Task: estimate the r2SCAN+U result for Zn2Cr7Se3S6 (space group P-31m).
Answer: incompressibility 91 GPa

Q: What does DFT-r2SCAN give for HfTa3N6 (space group P21/m)?
A: The incompressibility is 300 GPa.

Task: estimate the DFT-r2SCAN result for tetragonal intermetallic LiHf$_3$Re$_2$ (space group P4/mmm, no. 123).
Answer: incompressibility 91 GPa

Q: What does DFT-r2SCAN give for rhombohedral Zr$_8$Hf$_3$ScCsN$_{16}$ (space group R$\bar{3}$m, no. 166)?
A: The incompressibility is 70 GPa.

Q: What does r2SCAN+U give for monoclinic copper tantalum oxide (CuTaO$_3$) (space group C2/m, no. 12)?
A: The incompressibility is 63 GPa.

Task: estimate the DFT-r2SCAN result for hexagonal nickel zinc aluminum silicide (Ni$_4$Zn$_3$Al$_6$Si) (space group P6$_3$/mmc, no. 194).
Answer: incompressibility 131 GPa

Task: estimate the DFT-r2SCAN result for cubic magnesium zirconium oxide (MgZr$_3$O) (space group Pm$\bar{3}$m, no. 221).
Answer: incompressibility 123 GPa

Q: What does r2SCAN+rVV10 give for orthorhombic ordered In$_{0.5}$Ga$_{0.5}$N (space group Pna2$_1$, no. 33)?
A: The incompressibility is 170 GPa.

Task: estimate the DFT-r2SCAN result for hexagonal lithium carbide (LiC$_9$) (space group P6/mmm, no. 191).
Answer: incompressibility 149 GPa

Task: estimate the DFT-r2SCAN result for hexagonal tantalum rhenium cobalt boride (Ta$_3$Re$_3$Co$_2$B) (space group P$\bar{6}$2m, no. 189).
Answer: incompressibility 273 GPa

Q: What does DFT-r2SCAN give for hexagonal hafnium iridium antimonide (Hf$_6$IrSb$_2$) (space group P$\bar{6}$2m, no. 189)?
A: The incompressibility is 138 GPa.

Task: estimate the DFT-r2SCAN result for orthorhombic zinc manganese oxide (Zn$_3$Mn$_2$O$_5$) (space group Cmc2$_1$, no. 36).
Answer: incompressibility 137 GPa

Q: What does DFT-r2SCAN give for cubic ScLaSrSiO$_6$ (space group F$\bar{4}$3m, no. 216)?
A: The incompressibility is 198 GPa.